1. Y3SbO7 [Cmcm, No. 63], Sc_Y center (8-fold site), 1 out of 12: r2SCAN+rVV10 substitution energy 1.2 eV
2. ZnCd6S2Se5 [R3m, No. 160], Ga_Cd center (site 1 of 6), 1 out of 24: BEEF-vdW (remark: doubtful: it includes the strain energy of another functional's geometry) substitution energy 0.5 eV
3. CuBa2O3 [Immm, No. 71], La_Ba center, 1 out of 10: HSE06 hybrid DFT (remark: doubtful: a missing or small moment may come from starting with too little spin, or none) substitution energy -2.6 eV
4. InCaSr2N [P4/mmm, No. 123], Pb_Sr center, 1 out of 16: DFT (PBEsol) substitution energy 0.9 eV
5. InGa2P2Sb [Imm2], Ge substituting for P (next to 4 Ga), 1 in 10: r2SCAN+rVV10+SOC (remark: doubtful: it includes the strain energy of another functional's geometry) substitution energy 0.9 eV
6. Pd7Ru [Fm-3m, No. 225], Mo_Ru center, 1 out of 4: HSE06 hybrid DFT (remark: doubtful: the cells may be in different spin or electronic states, so their differences needn't come from the stated change) substitution energy -4.3 eV
7. Ti2Sn3S6Se4 [P3m1], Bi substituting for Se (site 1 of 4), 1 in 12: HSE06+D3(BJ) (remark: doubtful: it includes the strain energy of another functional's geometry) substitution energy 1.8 eV
8. orthorhombic CuSrO2, Mo_Cu center, 1 out of 8: BEEF-vdW (remark: doubtful: it includes the strain energy of another functional's geometry) substitution energy -0.9 eV
9. Al4Cu2NiRh [C2, No. 5], Pt_Ni center, 1 out of 4: HSE06 hybrid DFT substitution energy -0.8 eV
10. LiHAlPO5 [P-1], Sb substituting for P, 1 in 4: PET-OMat-S (machine-learned potential) substitution energy 5.2 eV
11. TaNb2Mo3 [Cmm2], Zr substituting for Ta, 1 in 4: HSE06 hybrid DFT (remark: doubtful: it includes the strain energy of another functional's geometry) substitution energy 0.9 eV
12. WCrCN [P3m1, No. 156], S_N center, 1 out of 9: DFT-LDA (remark: doubtful: it includes the strain energy of another functional's geometry) substitution energy 2.1 eV
13. zirconium monosulfide [P4/nmm, No. 129], Cl_S center, 1 out of 16: HSE06 hybrid DFT (remark: doubtful: it includes the strain energy of another functional's geometry) substitution energy 1.6 eV
14. stannite Cu2ZnSiTe4 [I-42m], In substituting for Cu, 1 in 8: r2SCAN meta-GGA (remark: doubtful) substitution energy 1.5 eV
15. Ba5InAl5 [P-6m2], Cd substituting for Al (4-fold site), 1 in 15: HSE06 hybrid DFT (remark: doubtful: the cells may differ in a second way, such as a distortion that only some of them made, so their differences needn't come from the stated change) substitution energy 0.2 eV
16. Cs2NbSeCl5 [I4mm], S substituting for Se, 1 in 4: r2SCAN+D3(BJ)-ATM substitution energy -0.5 eV
17. Bi2Mg2NaRb [P4mm, No. 99], Be_Mg center, 1 out of 8: r2SCAN meta-GGA substitution energy 1.7 eV
18. ordered Ba0.5Sr0.25Ca0.25 [P4mm, No. 99], Mg_Ba center (next to 8 Ba, 4 Ca and 2 Sr), 1 out of 16: DFT (PBEsol) substitution energy 0.3 eV
19. Hf3Zr4CN6 [P1], O substituting for N (site 1 of 6), 1 in 12: HSE06 hybrid DFT substitution energy -1.0 eV
20. InPd5Se [P4/mmm, No. 123], Sn_In center, 1 out of 4: SG4 substitution energy -0.1 eV
21. ordered CdS0.6Te0.4 [R3m, No. 160], Cl_S center (site 2 of 3), 1 out of 12: vdW-DF3-opt1 (remark: doubtful: it includes the strain energy of another functional's geometry) substitution energy 0.2 eV
22. beta-diniobium carbide, Lu_Nb center, 1 out of 18: HSE06 hybrid DFT substitution energy 1.5 eV
23. Mo2Sn2S7Te [Cm, No. 8], Ta_Mo center, 1 out of 6: DFT (PBEsol) substitution energy -1.1 eV
24. ScY5Sb6 [C2/m, No. 12], Ge_Sb center (site 2 of 2), 1 out of 18: PET-OMAD-S (machine-learned potential) substitution energy 0.9 eV